{"compound": "Ba2HfZrO6", "space_group": "Fm-3m", "system": "neutral Hf_i center, 40-atom supercell, elemental reference states", "method": "WC", "remark": "doubtful: it includes the strain energy of another functional's geometry", "defect formation enthalpy ΔHf [eV]": 7.6}
{"compound": "K2CdPbO4", "space_group": "P2/m", "system": "neutral H_i center, 32-atom supercell, elemental reference states", "method": "DFT (r2SCAN)", "defect formation enthalpy ΔHf [eV]": 0.0}
{"compound": "Cs4CaF5", "space_group": "I4/m", "system": "neutral Ca_i center, 30-atom supercell, elemental reference states", "method": "hybrid DFT (HSE06)", "remark": "doubtful: it includes the strain energy of another functional's geometry", "defect formation enthalpy ΔHf [eV]": 2.5}
{"compound": "Mo4SSe3Te4", "space_group": "P1", "system": "neutral Va_Te center (site 2 of 4), 24-atom supercell, elemental reference states", "method": "DFT-LDA", "remark": "doubtful: it includes the strain energy of another functional's geometry", "defect formation enthalpy ΔHf [eV]": 2.7}